Computed values

| compound | symmetry | functional | result |
|---|---|---|---|
| Co₇Si | Fm3̄m, #225 | BEEF-vdW | density of states within about 0.2 eV of the Fermi energy 1.243 states/eV per atom; electron spin polarization in an energy window around E_F -70.74 %; largest on-site spin moment 1.660 μ_B |
| Ga₂Cd₂O₅ | R3m, #160 | HSE06 | mean atomic volume 13 Å3/atom |